Computed values

| formula | case | method | remark | result |
|---|---|---|---|---|
| H-terminated Si₀.₅Ge₀.₅(100)-(2×1) (one H per dimer atom) | recoil ejection of GeH from the surface, T = 0 K, supercell area 1.22 nm², outward normal recoil of the whole GeH species, with its Ge atom 1.49 Å deeper than the topmost atom and 3 Ge–Si bonds to the surface | RPBE on r²SCAN geometries | not checked against measurements | frozen-atom removal energy (to take neutral GeH far away with every atom frozen) 5.64 eV |
| alpha-gallium nitride | Mn_Ga-In_Ga complex, charge 0, spin 2, about Cs symmetry, nucleus: N with 3 Ga at 1.94 Å and 1 Mn at 2.03 Å, 2.03 Å from the atom with the most spin | DD-PBE0 on HSE06 geometries | - | isotropic ¹⁴N hyperfine coupling a 3.56 MHz; axial ¹⁴N hyperfine coupling b (A∥ = a + 2b) 0.71 MHz; quadrupole coupling eQVzz/h of ¹⁴N -1.19 MHz; net spin on the atom (in its Voronoi cell) 0.073 electrons |